First-principles data

Task: estimate the HSE06-D3(BJ)//r2SCAN+rVV10 with a ωB97M-V cluster correction result for the etch step (*N)2(*NH)SiF + HF(g) + HF(g) → (*N)(*NH)SiF2 + *NH + HF(g) (HF breaking the Si-N back bond (to *N), with a second HF as the proton's relay) on β-Si₃N₄(0001) with 6.0 × 10¹⁴ OH/cm² and 6.0 × 10¹⁴ NH/cm² (lateral cell size: 1.50 nm²) (remark: not checked against measurements; the surface is metastable, as it has a lower form).
Answer: total adsorption energy of the two co-adsorbed reactants (negative for exothermic adsorption) -0.85 eV, E_rxn (non-interacting products minus non-interacting reactants) -0.01 eV and energy change on forming the adsorbed products from the separated reactants -0.25 eV

Q: What does rev-vdW-DF2//r2SCAN+rVV10 give for the etch step *Al + *OH + HF(g) + HF(g) → *Al-F + HF(g) + H2O(g) (HF turning OH into H2O, with a second HF as the proton's relay) on AlN(0001) with OH and H₂O coadsorbed on first-layer Al at fractional coverages of 0.75 and 0.25, respectively (lateral cell size: 1.00 nm²) (remark: not checked against measurements; other bonds change too; the polar slab has an unscreened field; the surface is metastable, as it has a lower form)?
A: The total adsorption energy of the two co-adsorbed reactants (negative for exothermic adsorption) is -1.59 eV, the E_rxn (non-interacting products minus non-interacting reactants) is -0.38 eV, the energy change on forming the adsorbed products from the separated reactants is -1.56 eV and the E(both gaseous products desorbed) − E(both adsorbed) is 1.18 eV.

Q: What does ωB97M-V//r2SCAN+rVV10 with a CCSD(T) cluster correction give for the reaction O-SiH3* + H2O + H2O → O-SiH2(OH)* + H2 + H2O (co-reactant's ligand exchange; following O-H* + SiH3(NiPr2) → O-SiH3* + HNiPr2; the grafted Si is bonded to one O of the surface) on low-cristobalite SiO₂(101) with 4.9 single silanol groups per square nanometre (1.63 nm² simulation cell) (remark: not checked against measurements)?
A: The E_coads of both molecules before reaction, negative = bound is -1.28 eV, the reaction energy with both reactants and products at infinite separation is -1.02 eV, the pre-desorption reaction energy, from separated reactants to adsorbed products is -1.72 eV and the E(both gaseous products desorbed) − E(both adsorbed) is 0.70 eV.

Q: What does rev-vdW-DF2//r2SCAN+rVV10 give for the etch step (*Si)GeH3 + HF(g) + H2O(g) → *SiH + GeH3F(g) + H2O(g) (HF breaking the last Ge-Si back bond, with H2O as the proton's relay) on Si(111), with one H on each top Si atom (1.15 nm² cell) (remark: not checked against measurements)?
A: The total adsorption energy of the two co-adsorbed reactants (negative for exothermic adsorption) is -0.68 eV, the E_rxn (non-interacting products minus non-interacting reactants) is 0.02 eV, the energy change on forming the adsorbed products from the separated reactants is -0.44 eV and the E(both gaseous products desorbed) − E(both adsorbed) is 0.46 eV.

Q: What does ωB97M-V//r2SCAN+rVV10 give for the etch step *HfCl2 + *O + HF(g) + H2O(g) → *HfCl2-F + *O-H + H2O(g) (HF splitting its H-F bond over HfCl2 and O, with H2O as the proton's relay) on chlorinated monoclinic HfO2(-111), with 2.3 terminal Cl and 6.9 bridging Cl per nm² (at a site where one Hf atom starts bonded to O at 1.98, O at 2.03, O at 2.06, O at 2.17, O at 2.31, Cl at 2.42, Cl at 2.73 Å, 1.31 nm² cell) (remark: not checked against measurements; includes the strain of a crowded layer)?
A: The total adsorption energy of both molecules before reaction, negative if bound is -0.82 eV, the energy of the separated products relative to the separated reactants is 1.04 eV, the minimum ΔE_rxn over the sites sampled (separated reactants → separated products) is -1.26 eV and the energy of the adsorbed product state with respect to the separated reactants is 0.28 eV.

Task: estimate the RPBE//r2SCAN+rVV10 result for the etch step (*Ge)3GeH + HF(g) + HF(g) → (*Ge)3GeF + HF(g) + H2(g) (HF replacing H, with a second HF as the proton's relay) on slab of Ge(111) whose top-layer atoms are each capped with one H (lateral cell size: 1.25 nm²) (remark: not checked against measurements).
Answer: total adsorption energy of the two co-adsorbed reactants (negative for exothermic adsorption) -0.11 eV, E_rxn (non-interacting products minus non-interacting reactants) -0.33 eV, energy change on forming the adsorbed products from the separated reactants -0.53 eV and E(both gaseous products desorbed) − E(both adsorbed) 0.20 eV

Q: What does RPBE//r2SCAN+rVV10 give for the etch step (*C)3Si(OH) + HF(g) + HF(g) → (*C)3SiF + HF(g) + H2O(g) (HF replacing OH, with a second HF as the proton's relay) on 4H-SiC(0001), with one OH on each top Si atom (0.98 nm² cell) (remark: not checked against measurements; on the hexagonally stacked one of this polytype's two terraces)?
A: The total adsorption energy of both molecules before reaction, negative if bound is -0.40 eV, the energy of the separated products relative to the separated reactants is -0.30 eV, the energy of the adsorbed product state with respect to the separated reactants is -0.63 eV and the E_des,total (both gaseous products) is 0.34 eV.

Q: What does rev-vdW-DF2//r2SCAN+rVV10 give for the etch step *TiCl2 + *O + HF(g) + H2O(g) → *TiCl2-F + *O-H + H2O(g) (HF splitting its H-F bond over TiCl2 and O, with H2O as the proton's relay) on chlorine-covered rutile TiO₂(110) with 2.6 on-top and 2.6 bridge-site Cl atoms per nm² (starting coordination of one Ti at the site: 4 O at 1.83, 1.84, 1.96, 2.01 Å + 2 Cl at 2.47, 2.50 Å, A_cell = 1.15 nm²) (remark: not checked against measurements; includes the strain of a crowded layer; sensitive to the slab's thickness)?
A: The total adsorption energy of both molecules before reaction, negative if bound is -1.93 eV.